r2SCAN+rVV10 run on clean Si(001)-(2×1) with one subsurface P atom just below the reaction site, reaction SiH2Cl2(g) → SiHCl2* + H* (dissociative adsorption) at the two atoms of one dimer (bare Si and bare Si), 2.36 nm² supercell (remark: this method missed its lab check on barriers) finished: activation barrier relative to the adsorbed state = 0.22 eV, apparent activation energy (TS relative to the separated reactants) = -0.19 eV, barrier for the reverse reaction = 2.24 eV, effective energy barrier (largest climb from any state to any later state on the path) = 0.22 eV